First-principles data

crystal & symmetry & method & Rb2GeCl5Br–Tl2GeCl5Br mixing energy (I4mm endmembers as reference) [meV/atom] \\
\hline
RbTlGeCl5Br & Imm2 & B3PW91 & 0.726 \\